First-principles data

RPBE run on tungsten (W) (space group Pm-3n, #223), A15 crystal, stretched in the [111] direction, cell otherwise free to relax finished: true tensile stress at 15% strain = 27.0 GPa, true tensile stress at 17.5% strain = 27.3 GPa, true tensile stress at 20% strain = 27.1 GPa, true tensile stress at 22.5% strain = 26.9 GPa, true tensile stress at 25% strain = 27.1 GPa, true tensile stress at 27.5% strain = 27.4 GPa